DFT results

Within r2SCAN+D3(BJ)-ATM, tetragonal TaPd₅Si (P4/mmm) is found to have a formation energy per atom of -0.53 eV per atom.

CoSiPt4 (Cmmm) was studied in TM, where its total magnetic moment per atom equals 0.36 Bohr magnetons per atom.

wurtzite-derived Mg₂PN₃ (under uniaxial strain of +2.4% in the [010] direction, other dimensions fixed) was studied in r2SCAN, where its total energy per atom referenced to zero strain equals 5.323 meV atom⁻¹ and its uniaxial stress σ (positive in tension) equals 6.909 GPa.

rhombohedral SrSnTi₂O₆ (R3) was studied in GW (G₀W₀@HSE06), where its calculated bandgap energy equals 4.09 eV.

Within MACE-MPA-0 (machine-learned potential), CsRbPtC2 (P3m1) is found to have a compression modulus of 37 GPa.

FePdSe4 (C2/m) (spins parallel) was studied in rev-vdW-DF2+SOC, where its highest spin magnetic moment among all atomic sites equals 1.233 Bohr magnetons and its max. abs. orbital moment on a single atom equals 0.080 Bohr magnetons.

Within SCAN, CoBiO3 (Pm-3m) is found to have a total magnetic moment per atom of 0.00 Bohr magnetons per atom.

Fe4Ir (I4/m) (+2.4% biaxial strain in the (100) plane) was studied in r2SCAN, where its N(E) within ~0.2 eV of EF equals 0.470 states/eV per atom, its spin polarisation of the electronic states near the Fermi level equals -0.07 % and its highest spin magnetic moment among all atomic sites equals 2.845 Bohr magnetons.

Within HSE06, CsNaBi2Ti4O12 (Amm2) is found to have a formation energy per atom of -2.50 eV per atom.

CsRb2MnO4 (I-42m) (at 1.5 GPa) was studied in HSE06, where its cell length a equals 6.657 Å, its lattice constant c equals 7.554 Å, its crystal density equals 4.194 g cm⁻³, its average nearest-neighbor distance equals 2.122 Å, its minimum first-shell distance around Cs equals 3.144 Å and its largest Cs–ligand distance in the first coordination shell equals 3.827 Å.

orthorhombic PtCu₃ (Pmm2) (under uniaxial strain of -1% in the [010] direction) was studied in LDA+SOC, where its N(E) within ~0.2 eV of EF equals 0.364 states/eV per atom and its avg. Fermi velocity vF equals 5.614 10⁵ m/s.

Within HSE06, Ti5SnGa2O2 (Amm2) is found to have a mean atomic volume of 14.7 Å³ per atom.

Within WC, cubic HfV (Pm-3m) (parallel spin alignment) is found to have a calculated bandgap energy of 0.00 eV.

Within optB88-vdW, hexagonal Nb₄B₂SnSe (P-6m2) is found to have a calculated bandgap energy of 0.00 eV.

Within r2SCAN, monoclinic Cs₂CoSeSF (Cm) (under uniaxial strain of +2% in the [11-20] direction) (remark: doubtful) is found to have an average electron effective mass of 0.94 m_e.

rhombohedral Zr₆CAs (R-3) was studied in PBEsol, where its mean atomic volume equals 19.5 Å³ per atom.